Computed values

| crystal | symmetry | method | result |
|---|---|---|---|
| MnRuAl12 | Amm2 | r2SCAN meta-GGA | 3d-projected local density of states at the Fermi level per eV per manganese atom 0.63; 4d-projected local density of states at the Fermi level per eV per ruthenium atom 0.24; 3p-projected local density of states at the Fermi level per eV per aluminum atom 0.14 |
| Y3RhPt2InSn2 | Amm2 | r2SCAN meta-GGA | 4d-projected local density of states at the Fermi level per eV per yttrium atom 0.53; 4d-projected local density of states at the Fermi level per eV per rhodium atom 0.32; 5d-projected local density of states at the Fermi level per eV per platinum atom 0.14; 5s-projected local density of states at the Fermi level per eV per indium atom 0.016; 5p-projected local density of states at the Fermi level per eV per indium atom 0.43; 5s-projected local density of states at the Fermi level per eV per tin atom 0.015 |
| Sn₂Zn₂Au₃ | C2/m | r2SCAN meta-GGA | 5d-projected local density of states at the Fermi level per eV per gold atom 0.073; 3d-projected local density of states at the Fermi level per eV per zinc atom 0.006; 5s-projected local density of states at the Fermi level per eV per tin atom 0.060; 5p-projected local density of states at the Fermi level per eV per tin atom 0.53 |
| Zr11Fe4Zn9 | Cmmm | r2SCAN meta-GGA | 4d-projected local density of states at the Fermi level per eV per zirconium atom 0.70; 3d-projected local density of states at the Fermi level per eV per iron atom 0.41; 3d-projected local density of states at the Fermi level per eV per zinc atom 0.012 |
| CoLa₂N₂ | I4/mmm | r2SCAN meta-GGA | 5d-projected local density of states at the Fermi level per eV per lanthanum atom 0.36; 4f-projected local density of states at the Fermi level per eV per lanthanum atom 0.056; 3d-projected local density of states at the Fermi level per eV per cobalt atom 0.65; 2p-projected local density of states at the Fermi level per eV per nitrogen atom 0.058 |
| SnFe₆La₁₂ | Im3̄ | r2SCAN meta-GGA | 5d-projected local density of states at the Fermi level per eV per lanthanum atom 0.86; 4f-projected local density of states at the Fermi level per eV per lanthanum atom 0.093; 3d-projected local density of states at the Fermi level per eV per iron atom 0.63; 5s-projected local density of states at the Fermi level per eV per tin atom 0.042; 5p-projected local density of states at the Fermi level per eV per tin atom 0.24 |
| La12Ni6In | Im-3 | r2SCAN meta-GGA | 5d-projected local density of states at the Fermi level per eV per lanthanum atom 1.03; 4f-projected local density of states at the Fermi level per eV per lanthanum atom 0.11; 3d-projected local density of states at the Fermi level per eV per nickel atom 0.26; 5s-projected local density of states at the Fermi level per eV per indium atom 0.045; 5p-projected local density of states at the Fermi level per eV per indium atom 0.36 |
| Sn₂IrLa₂ | C2/m | r2SCAN meta-GGA | 5d-projected local density of states at the Fermi level per eV per lanthanum atom 0.42; 4f-projected local density of states at the Fermi level per eV per lanthanum atom 0.068; 5d-projected local density of states at the Fermi level per eV per iridium atom 0.33; 5s-projected local density of states at the Fermi level per eV per tin atom 0.019; 5p-projected local density of states at the Fermi level per eV per tin atom 0.37 |
| Mn₆YSi₆ | P6/mmm | r2SCAN meta-GGA | 4d-projected local density of states at the Fermi level per eV per yttrium atom 0.18; 3d-projected local density of states at the Fermi level per eV per manganese atom 0.32; 3p-projected local density of states at the Fermi level per eV per silicon atom 0.073 |
| La2NiIr3Al4 | P-4m2 | r2SCAN meta-GGA | 5d-projected local density of states at the Fermi level per eV per lanthanum atom 0.68; 4f-projected local density of states at the Fermi level per eV per lanthanum atom 0.084; 3d-projected local density of states at the Fermi level per eV per nickel atom 0.47; 5d-projected local density of states at the Fermi level per eV per iridium atom 0.42; 3p-projected local density of states at the Fermi level per eV per aluminum atom 0.43 |
| Au₃Mg₄As | R3̄m | r2SCAN meta-GGA | 5d-projected local density of states at the Fermi level per eV per gold atom 0.042; 4s-projected local density of states at the Fermi level per eV per arsenic atom 0.028; 4p-projected local density of states at the Fermi level per eV per arsenic atom 0.34 |
| Zn₂PdSc₃ | P3̄m1 | r2SCAN meta-GGA | 3d-projected local density of states at the Fermi level per eV per scandium atom 0.85; 4d-projected local density of states at the Fermi level per eV per palladium atom 0.19; 3d-projected local density of states at the Fermi level per eV per zinc atom 0.014 |
| Sn₃CoCa | I4mm | r2SCAN meta-GGA | 3d-projected local density of states at the Fermi level per eV per calcium atom 0.21; 3d-projected local density of states at the Fermi level per eV per cobalt atom 0.79; 5s-projected local density of states at the Fermi level per eV per tin atom 0.069; 5p-projected local density of states at the Fermi level per eV per tin atom 0.28 |
| La3SiBr3 | I4132 | r2SCAN+rVV10 | 5d-projected local density of states at the Fermi level per eV per lanthanum atom 0.73; 4f-projected local density of states at the Fermi level per eV per lanthanum atom 0.094; 3p-projected local density of states at the Fermi level per eV per silicon atom 0.064; 4p-projected local density of states at the Fermi level per eV per bromine atom 0.029 |
| Sn₂Pt₂Ce | P4/nmm | r2SCAN meta-GGA | 5d-projected local density of states at the Fermi level per eV per cerium atom 0.81; 4f-projected local density of states at the Fermi level per eV per cerium atom 0.42; 5d-projected local density of states at the Fermi level per eV per platinum atom 0.29; 5s-projected local density of states at the Fermi level per eV per tin atom 0.038; 5p-projected local density of states at the Fermi level per eV per tin atom 0.40 |
| Zr₄AgS₈ | R3̄m | r2SCAN meta-GGA | 4d-projected local density of states at the Fermi level per eV per silver atom 0.046; 4d-projected local density of states at the Fermi level per eV per zirconium atom 0.99; 3p-projected local density of states at the Fermi level per eV per sulfur atom 0.12 |
| Al₂Au₇Mg | I4/mmm | r2SCAN meta-GGA | 5d-projected local density of states at the Fermi level per eV per gold atom 0.074; 3p-projected local density of states at the Fermi level per eV per aluminum atom 0.39 |
| Ga₂Zn₃Sc₂ | C2/m | r2SCAN meta-GGA | 3d-projected local density of states at the Fermi level per eV per scandium atom 0.82; 3d-projected local density of states at the Fermi level per eV per zinc atom 0.012; 4s-projected local density of states at the Fermi level per eV per gallium atom 0.017; 4p-projected local density of states at the Fermi level per eV per gallium atom 0.27 |
| AuAgZr | P2₁/m | r2SCAN meta-GGA | 4d-projected local density of states at the Fermi level per eV per zirconium atom 0.59; 4d-projected local density of states at the Fermi level per eV per silver atom 0.025; 5d-projected local density of states at the Fermi level per eV per gold atom 0.058 |
| ScIr5Ga4 | P4/mmm | r2SCAN meta-GGA | 3d-projected local density of states at the Fermi level per eV per scandium atom 0.32; 5d-projected local density of states at the Fermi level per eV per iridium atom 0.28; 4s-projected local density of states at the Fermi level per eV per gallium atom 0.029; 4p-projected local density of states at the Fermi level per eV per gallium atom 0.082 |
| C1b CoMnSb | - | r2SCAN meta-GGA | 3d-projected local density of states at the Fermi level per eV per manganese atom 0.41; 3d-projected local density of states at the Fermi level per eV per cobalt atom 1.23; 5s-projected local density of states at the Fermi level per eV per antimony atom 0.026; 5p-projected local density of states at the Fermi level per eV per antimony atom 0.20 |
| Al₈Ca₃Sr | R3m | r2SCAN meta-GGA | 4d-projected local density of states at the Fermi level per eV per strontium atom 0.43; 3d-projected local density of states at the Fermi level per eV per calcium atom 0.38; 3p-projected local density of states at the Fermi level per eV per aluminum atom 0.34 |
| Ni₃Fe | R3̄m | r2SCAN meta-GGA | 3d-projected local density of states at the Fermi level per eV per iron atom 0.57; 3d-projected local density of states at the Fermi level per eV per nickel atom 0.82 |
| Ag2AuZn5 | I4/mmm | r2SCAN meta-GGA | 4d-projected local density of states at the Fermi level per eV per silver atom 0.031; 5d-projected local density of states at the Fermi level per eV per gold atom 0.055; 3d-projected local density of states at the Fermi level per eV per zinc atom 0.004 |
| AgPt₂PdCa₄ | R3̄m | r2SCAN meta-GGA | 3d-projected local density of states at the Fermi level per eV per calcium atom 0.17; 4d-projected local density of states at the Fermi level per eV per palladium atom 0.052; 5d-projected local density of states at the Fermi level per eV per platinum atom 0.13; 4d-projected local density of states at the Fermi level per eV per silver atom 0.014 |
| MgSc₃S | Pm3̄m | r2SCAN meta-GGA | 3d-projected local density of states at the Fermi level per eV per scandium atom 0.86; 3p-projected local density of states at the Fermi level per eV per sulfur atom 0.022 |
| Mn8Sn2B3 | Pmmn | r2SCAN meta-GGA | 3d-projected local density of states at the Fermi level per eV per manganese atom 0.48; 5s-projected local density of states at the Fermi level per eV per tin atom 0.032; 5p-projected local density of states at the Fermi level per eV per tin atom 0.24; 2p-projected local density of states at the Fermi level per eV per boron atom 0.12 |
| Ag₂PdSr₄ | C2/m | r2SCAN meta-GGA | 4d-projected local density of states at the Fermi level per eV per strontium atom 0.44; 4d-projected local density of states at the Fermi level per eV per palladium atom 0.037; 4d-projected local density of states at the Fermi level per eV per silver atom 0.020 |
| YPdPtZn | R3m | r2SCAN meta-GGA | 4d-projected local density of states at the Fermi level per eV per yttrium atom 0.64; 4d-projected local density of states at the Fermi level per eV per palladium atom 0.13; 5d-projected local density of states at the Fermi level per eV per platinum atom 0.17; 3d-projected local density of states at the Fermi level per eV per zinc atom 0.010 |
| Au₂Pd₄Ti₃ | P1̄ | r2SCAN meta-GGA | 3d-projected local density of states at the Fermi level per eV per titanium atom 1.06; 4d-projected local density of states at the Fermi level per eV per palladium atom 0.13; 5d-projected local density of states at the Fermi level per eV per gold atom 0.075 |
| AuPd₅Ti₆ | Immm | r2SCAN meta-GGA | 3d-projected local density of states at the Fermi level per eV per titanium atom 1.11; 4d-projected local density of states at the Fermi level per eV per palladium atom 0.28; 5d-projected local density of states at the Fermi level per eV per gold atom 0.14 |
| Sr2Al7Si | P-4m2 | r2SCAN meta-GGA | 4d-projected local density of states at the Fermi level per eV per strontium atom 0.17; 3p-projected local density of states at the Fermi level per eV per aluminum atom 0.18; 3p-projected local density of states at the Fermi level per eV per silicon atom 0.21 |